Computed values

[PBE] vacancy-ordered double perovskite Rb2SnCl6 [Fm-3m, No. 225]: direction-averaged optical dielectric constant = 2.897, n∞ (orientational average) = 1.702, optical birefringence (extraordinary minus ordinary) = 0.000; vs observed: refractive index 1.658 (at 589 nm)
[PBEsol] monoclinic HfZrGeSi3N8 [Pm, No. 6]: direction-averaged optical dielectric constant = 5.831, n∞ (orientational average) = 2.415